{"formula": "rock-salt ZrN", "xc": "the RPA on formation and cohesion (on r²SCAN's orbitals)", "remark": "from hcp Zr", "compound formation energy from RPA total energies [eV atom⁻¹]": -1.85, "expt.": "formation enthalpy -87 kcal/mol (298 K)"}